At the SevenNet-l3i5 (machine-learned potential) level, a neutral Ba vacancy (site 2 of 3) in Ba5LaO6 (C2/m) (36-atom cell, from the pure elements) shows a formation enthalpy of 0.4 eV. At the PBEsol+D3(BJ) level, a neutral As vacancy (4-fold site) in NaBe4As3 (R-3m) (32-atom cell, from the pure elements) (remark: doubtful: it includes the strain energy of another functional's geometry) shows a formation enthalpy of 3.4 eV. At the MACE-MPA-0 (machine-learned potential) level, a neutral N vacancy in TaNbN2 (P-3m1) (36-atom cell, from the pure elements) shows a formation enthalpy of 2.7 eV. At the PBEsol level, a neutral As vacancy (4-fold site) in Ba2Ag4BiAs3 (P-4m2) (30-atom cell, from the pure elements) shows a formation enthalpy of 0.6 eV. At the MACE-MPA-0 (machine-learned potential) level, a neutral interstitial H atom in MnCr2GeS6 (R3) (30-atom cell, from the pure elements) shows a formation enthalpy of 0.3 eV. At the PET-OMat-S (machine-learned potential) level, a neutral Cl interstitial in MnNiCl6 (P-31m) (24-atom cell, from the pure elements) (remark: doubtful: it includes the strain energy of another functional's geometry) shows a formation enthalpy of 1.3 eV. At the HSE06 level, a neutral Ca vacancy in Ca2Pt6Si3 (P31m) (33-atom cell, from the pure elements) (remark: doubtful: it includes the strain energy of another functional's geometry) shows a formation enthalpy of 3.9 eV. According to HSE06, a neutral Se vacancy in Cd3Zn3S4Se2 (P-4m2) (24-atom cell, from the pure elements) (remark: doubtful: it includes the strain energy of another functional's geometry) has a formation enthalpy of 3.0 eV. According to HSE06, a neutral Sn vacancy (site 3 of 3) in SnGeTe2 (C2) (36-atom cell, from the pure elements) (remark: doubtful: it includes the strain energy of another functional's geometry) has a formation enthalpy of 1.0 eV. According to MS-PBEl, a neutral Se vacancy (site 1 of 2) in NbWS3Se (P3m1) (48-atom cell, from the pure elements) (remark: doubtful: it includes the strain energy of another functional's geometry) has a formation enthalpy of 2.9 eV. According to HSE06, a neutral Sr vacancy in Sr2Ag3Zn4Sn (P-4m2) (30-atom cell, from the pure elements) (remark: doubtful: it includes the strain energy of another functional's geometry) has a formation enthalpy of 2.7 eV. According to BEEF-vdW, neutral antisite Cu on the Ge sublattice (site 1 of 3) in La2Cu3GaGe4 (P-4m2) (30-atom cell, from the pure elements) (remark: doubtful: it includes the strain energy of another functional's geometry) has a formation enthalpy of 0.4 eV. According to LDA, a neutral Sr vacancy in Sr2MgZn4Si3 (P-4m2) (30-atom cell, from the pure elements) (remark: doubtful: it includes the strain energy of another functional's geometry) has a formation enthalpy of 3.8 eV. According to r²SCAN, a neutral Ti-on-W antisite (site 1 of 3) in TiTa6W5 (Immm) (24-atom cell, from the pure elements) has a formation enthalpy of 0.4 eV. At the mBEEF level, neutral antisite C on the Si sublattice (4-fold site) in Si8C7Ge (F-43m) (64-atom cell, from the pure elements) (remark: doubtful: it includes the strain energy of another functional's geometry) shows a formation enthalpy of 5.4 eV. At the AM05 level, a neutral O vacancy (6-fold site) in Mg6AlO8 (Fm-3m) (60-atom cell, from the pure elements) (remark: doubtful: it includes the strain energy of another functional's geometry) shows a formation enthalpy of 2.3 eV. At the rMS-RPBEl level, neutral antisite As on the Sb sublattice (site 2 of 2) in Al4As3Sb (P3m1) (64-atom cell, from the pure elements) (remark: doubtful: it includes the strain energy of another functional's geometry) shows a formation enthalpy of -1.1 eV. At the rVV10 level, a neutral S vacancy (site 6 of 8) in NbWV2S8 (P3m1) (36-atom cell, from the pure elements) shows a formation enthalpy of 1.3 eV. At the r²SCAN level, a neutral N vacancy in Ca3FeN3 (P63/m) (28-atom cell, from the pure elements) shows a formation enthalpy of 2.5 eV. According to MACE-MPA-0 (machine-learned potential), a neutral Ge-on-Al antisite in V6AlGe (Pm-3) (32-atom cell, from the pure elements) has a formation enthalpy of -0.7 eV. According to PBEsol+D3(BJ), a neutral interstitial Cu atom in Mg4CdZnSe6 (P2/m) (48-atom cell, from the pure elements) (remark: doubtful: it includes the strain energy of another functional's geometry) has a formation enthalpy of 1.0 eV. At the mBEEF level, a neutral Si vacancy (site 2 of 3) in Mg3GeSi4N8 (C2) (32-atom cell, from the pure elements) (remark: doubtful: it includes the strain energy of another functional's geometry) shows a formation enthalpy of 4.9 eV. According to PET-OMAD-S (machine-learned potential), a neutral Ta vacancy in Zr3TaSi2 (Fmm2) (36-atom cell, from the pure elements) has a formation enthalpy of 3.0 eV. According to MACE-MPA-0 (machine-learned potential), a neutral Y vacancy in YNiSi (I41md) (30-atom cell, from the pure elements) has a formation enthalpy of 4.3 eV.